Computed values

At the r2SCAN+rVV10, with independent particles level, orthorhombic Sr2Au9Zn3 [C222, no. 21] shows an imaginary part of the film's refractive index at 365 nm of 2.13 and a thin-film refractive index (n) at λ = 365 nm of 1.59.
According to DFT (r2SCAN), cubic La2Pd6H [Fm-3m, no. 225] has an enthalpy of formation of -0.7 eV atom⁻¹.
According to DFT (r2SCAN), monoclinic Pt5B2 [C2/m, no. 12] has an ωp,mid/ωp,max (principal values) of 0.94, a flat-surface absorptance averaged over the solar spectrum of 34 %, a T_vis (daylight, 10 nm thick film) of 30 %, a Q_LSP (−ε′/ε″) at 633 nm of 0.50, a R(633 nm) of 61 % and a reflectivity difference ΔR between polarisations at λ = 633 nm of 14 points.
According to r2SCANh, monoclinic Cu2SiTe3 [Cc, no. 9] has a cell volume per atom of 26 Å³/atom.
According to PBEsol, with the gap widened to HSE06's, ZnIn2SnP4 [I-42m] has an ion-clamped dielectric constant (Eg increased to the HSE06 value) of 9.7 and an ε_static (Eg widened to the HSE06 value) of 12.3.
According to r2SCAN+rVV10, CaCd2Se3 [Imm2] has a lattice thermal conductivity along the most conductive direction at room temperature (BTE, r2SCAN) of 2.92 W/m-K.
At the Boltzmann equation in r2SCAN level, Mg2Te3O8 [C2/c] shows a wave-like tunneling fraction of the lattice thermal conductivity at room temperature from the Boltzmann transport equation with r2SCAN of 12.94 %, a ratio of largest to smallest principal lattice thermal conductivity at room temperature from the phonon Boltzmann equation at the r²SCAN level of 1.42, a smallest principal value of the lattice thermal conductivity tensor at room temperature calculated with the r²SCAN functional of 2.79 W/m-K, a mean phonon Γ/ω at room temperature (r2SCAN BTE) of 2.32 % and a directionally averaged lattice thermal conductivity κL at room temperature from the r2SCAN phonon BTE of 3.23 W/m-K.
According to DFT (r2SCAN), monoclinic AgAsO4 [C2/c, no. 15] has a r2SCAN-calculated ε_inf of 4.97.
At the anisotropic Eliashberg theory in r2SCAN level, orthorhombic TiNbB2 [Amm2, no. 38] shows a Tc within anisotropic Migdal-Eliashberg theory at the r2SCAN level of 0.1 K.
At the DFT-PBEsol level, tetragonal La4SbTe2 [I-42d, no. 122] (wavelength: 633, thickness: 10) shows a lowest principal plasma energy of 1.56 eV, an ωp,mid/ωp,max (principal values) of 1, a transparency bandwidth above the lowest plasmon energy of 0.00 eV, a R(633 nm) of 28 %, a Q_LSP (−ε′/ε″) at 633 nm of 0.06 and a CIELAB lightness of 59.
At the r2SCANh, of the electrons alone, at long wavelengths level, Sr22Nb10O47 [P1] shows a refractive index anisotropy (Δn) of 0.014 and a n of 1.881.
According to anisotropic Eliashberg theory in r2SCAN, rhombohedral Zr5In2C3 [R-3m, no. 166] has a Tc within anisotropic Migdal-Eliashberg theory at the r2SCAN level of 0.0 K.
At the r2SCAN+U level, monoclinic KBaCd2V3O11 [P2_1/c, no. 14] shows a cell volume per atom of 15 Å³/atom.
At the G₀W₀@r2SCAN level, hexagonal ordered PdIn0.5Ga0.5 [P6_3/mmc, no. 194] shows an inelastic lifetime τ of 2 eV electrons in the G0W0 approximation of 17.3 fs, an electron IMFP at 2 eV (G0W0) of 14.5 nm, an electron IMFP at 5 eV (G0W0) of 2.5 nm, a τh at 2 eV (G₀W₀) of 17.9 fs and a G0W0 hole inelastic mean free path at 2 eV of 4.2 nm.
At the DFT (r2SCAN) level, Ge3Se4 [C2/m] shows a B0 of 51 GPa.
At the hybrid DFT (HSE06) level, cubic Rb4SnS4 [P-43n, no. 218] shows an enthalpy of formation of -1.1 eV atom⁻¹.
At the r2SCAN+rVV10 level, Ca2Ni2Cu [Cmce] shows a shear modulus G of 31 GPa and a Young's modulus E of 82 GPa.
According to DFT (r2SCAN), the (131) surface of SrAg4Cd [Cmmm] has a work function Φ of 3.5 eV.
According to DFT (r2SCAN), hexagonal Zr6CoGa2 [P-62m, no. 189] has a D_calc of 6.94 g/cm3, an energy relative to the most stable decomposition products of 12 meV per atom, a cohesive energy (E_coh) of 5.35 eV atom⁻¹ and a D(EF) of 0.96 per eV per atom.
According to DFT (r2SCAN), tetragonal ordered Ga0.2Al0.8Sb [I-4, no. 82] (temperature: 300) has a lattice thermal conductivity along [001] at room temperature obtained by solving the BTE with r2SCAN force constants of 39.27 W/m-K.
According to DFT (r2SCAN), hexagonal NaSrAs [P-62m, no. 189] has a lattice thermal conductivity along the most conductive direction at room temperature (BTE, r2SCAN) of 3.06 W/m-K.
According to time-dependent r2SCAN, Tm2Ir9B6 [P6/mmm] has a main EELS peak energy (TDDFT) of 24.7 eV.
According to G₀W₀@r2SCAN, A15 Mo3Pt [Pm-3n, no. 223] has an inelastic lifetime τ of 2 eV electrons in the G0W0 approximation of 7.0 fs, an electron IMFP at 2 eV (G0W0) of 2.58 nm, an electron IMFP at 5 eV (G0W0) of 1.0 nm, a τh at 2 eV (G₀W₀) of 6.1 fs and a G0W0 hole inelastic mean free path at 2 eV of 2.0 nm.
According to DFT (r2SCAN), Mg3UN4 [Cmmm] has an enthalpy of formation of -1.2 eV atom⁻¹.